{"formula": "Zr2ReRh", "sg": "Pm-3m", "xc": "r2SCAN meta-GGA", "mass density [g/cm3]": 11.05, "electronic DOS g(E_F) [per eV per atom]": 0.312}